First-principles data

We ran r2SCAN on Ge₃PO₄F₃ [R3, no. 146] and found that its heat of formation is -1.99 eV/atom.
When PuBa₅N₄H₂ [Amm2, no. 38] is calculated with r2SCAN, the heat of formation is -0.82 eV/atom.
We ran r2SCAN on Ga₃Pd₁₂W [P4/mmm, no. 123] and found that its heat of formation is -0.37 eV/atom.
We ran r2SCAN on NiMo₃Ti₄ [Pmmm, no. 47] and found that its heat of formation is -0.14 eV/atom.
We ran r2SCAN on AgMgCa [P6̄2m, no. 189] and found that its heat of formation is -0.26 eV/atom.
We ran r2SCAN on Co₅LaSi₃ [Cmcm, no. 63] and found that its heat of formation is -0.46 eV/atom.
When Ir₅Ru₃ [Cmmm, no. 65] is calculated with r2SCAN, the heat of formation is -0.04 eV/atom.
We ran r2SCAN on HgCa₃ [Pnma, no. 62] and found that its heat of formation is -0.35 eV/atom. Experiment gives it a formation enthalpy of -118 kJ/mol (298 K, Knudsen effusion mass spectrometry).